DFT results

## methylated a-SiO2 (SiOCH model) with 2.8 Si-CH3 and 1.4 OH per nm², SiH3Cl adsorbed, lateral cell area 1.45 nm², under 10 Pa of gas
transition-state theory on HSE06-D3(BJ)//r2SCAN+rVV10 results
remark: not checked against measurements; one patch of a glass that a learned potential made; the slab may have a lower form
log10 of the equilibrium fractional coverage by the intact molecule, ignoring reactions (250 °C): -6.6

## clean (110) facet of Mo, H2 adsorbed on a full inhibitor layer of 1,3-dimethylimidazol-2-ylidene (bound by IMe → C5H7N2* + ½ H2; 2.6 per nm²), lateral cell area 1.54 nm², under 10 Pa of gas
transition-state theory on rev-vdW-DF2//r2SCAN+rVV10 results
remark: r2SCAN+rVV10 missed its lab check on layers' densities and losses
log10 of the equilibrium fractional coverage by the intact molecule, ignoring reactions (250 °C): -7.6

## clean (110) facet of W, (cyclopentadienyl)tris(dimethylamido)hafnium adsorbed on a full inhibitor layer of iodoethane (bound by EtI → C2H4* + I* + ½ H2; 2.7 per nm²), lateral cell area 1.48 nm², under 10 Pa of gas
transition-state theory on optB88-vdW//r2SCAN+rVV10 results
remark: not checked against measurements; with estimated vibrations
log10 of the equilibrium fractional coverage by the intact molecule, ignoring reactions (250 °C): -7.3

## amorphous Al2O3 with 7.2 OH per 100 Å² of surface, H2 adsorbed on a full inhibitor layer of CF3COOH (bound by CF3COOH + OH* → C2O2F3* + H2O; 3.6 per nm²), lateral cell area 1.11 nm², under 10 Pa of gas
transition-state theory on optB88-vdW//r2SCAN+rVV10 results
remark: r2SCAN+rVV10 missed its lab check on layers' densities and losses; one patch of a glass that a learned potential made; the slab has a lower form
log10 of the equilibrium fractional coverage by the intact molecule, ignoring reactions (250 °C): -7.9

## amorphous Si3N4 with 4.3×10¹⁴ cm⁻² NH2 and 4.3×10¹⁴ cm⁻² NH, (cyclopentadienyl)trimethoxohafnium adsorbed on a full inhibitor layer of acetylacetone (enol) (bound by Hacac + NH2* → C5H7O2* + NH3; 3.4 per nm²), less one molecule per cell,, lateral cell area 1.16 nm², under 10 Pa of gas
transition-state theory on ωB97M-V//r2SCAN+rVV10 results
remark: not checked against measurements; one patch of a glass that a learned potential made; the slab has a lower form; with estimated vibrations
log10 of the equilibrium fractional coverage by the intact molecule, ignoring reactions (250 °C): -11.1

## bare Cu(111), methoxo(methyl)bis(methylcyclopentadienyl)hafnium adsorbed on a full inhibitor layer of butylphosphonic acid (bound by BuPO3H2 → PC4H10O3* + ½ H2; 5.4 per nm²), 1.48 nm² cell, gas at 10 Pa
transition-state theory on r2SCAN+rVV10 results
remark: not checked against measurements; with estimated vibrations
log10 of the equilibrium fractional coverage by the intact molecule, ignoring reactions (250 °C): -10.4

## TiN(111), with a full layer of O in the places of the next N, and H on one O in three, carrying the product of O-H* + RuO4 → O* and (RuO4·H)*, H2 adsorbed, 0.93 nm² cell, gas at 10 Pa
transition-state theory on r2SCAN+rVV10 results
remark: not checked against measurements; a structure isn't fully relaxed; includes a rearrangement of the surface; the adsorbed molecule has a nearly broken bond; the reference surface relaxed to a lower form
log10 of the equilibrium fractional coverage by the intact molecule, ignoring reactions (250 °C): -1.0

## amorphous TiO2 with 4.1 OH per 100 Å² of surface, MoO2Cl2 adsorbed on a full inhibitor layer of 3-hexyne (bound by hexyne + H* → C6H11*; 2.7 per nm²), less one molecule per cell,, lateral cell area 1.46 nm², under 10 Pa of gas
transition-state theory on r2SCAN+rVV10 results
remark: not checked against measurements; one patch of a glass that a learned potential made; with estimated vibrations
log10 of the equilibrium fractional coverage by the intact molecule, ignoring reactions (400 °C): -5.7

## clean (0001) facet of Ru, tetrakis(tert-butoxo)hafnium adsorbed on a full inhibitor layer of 3-hexyne (bound by hexyne → C6H9* + ½ H2; 3.2 per nm²), lateral cell area 1.57 nm², under 10 Pa of gas
transition-state theory on r2SCAN+rVV10 results
remark: not checked against measurements; with estimated vibrations
log10 of the equilibrium fractional coverage by the intact molecule, ignoring reactions (250 °C): -8.1

## hydroxylated monoclinic ZrO2(-111) facet bearing 4.5 bridging OH groups per square nanometer, tetrakis(dimethylamido)hafnium adsorbed on a full inhibitor layer of butanethiol (bound by BuSH + OH* → C4H9S* + H2O; 3.0 per nm²), less one molecule per cell,, lateral cell area 1.33 nm², under 10 Pa of gas
transition-state theory on optB88-vdW//r2SCAN+rVV10 results
remark: not checked against measurements; with estimated vibrations
log10 of the equilibrium fractional coverage by the intact molecule, ignoring reactions (250 °C): -7.1

## amorphous HfO2 with 6.7 OH per nm², HfI4 adsorbed on a full inhibitor layer of butylphosphonic acid (bound by BuPO3H2 + OH* → PC4H10O3* + H2O; 3.3 per nm²), 1.19 nm² cell, gas at 10 Pa
transition-state theory on HSE06-D3(BJ)//r2SCAN+rVV10 results
remark: not checked against measurements; one patch of a glass that a learned potential made; with estimated vibrations
log10 of the equilibrium fractional coverage by the intact molecule, ignoring reactions (250 °C): -6.8

## H-terminated 4H-SiC(0001) (one H per surface Si atom), aniline adsorbed, lateral cell area 0.98 nm², under 10 Pa of gas
transition-state theory on r2SCAN+rVV10 results
remark: not checked against measurements; on the hexagonally stacked one of this polytype's two terraces
log10 of the equilibrium fractional coverage by the intact molecule, ignoring reactions (250 °C): -8.6

## clean (0001) facet of Co, HfI4 adsorbed, lateral cell area 0.84 nm², under 10 Pa of gas
transition-state theory on optB88-vdW//r2SCAN+rVV10 results
remark: not checked against measurements
log10 of the equilibrium fractional coverage by the intact molecule, ignoring reactions (250 °C): 0.0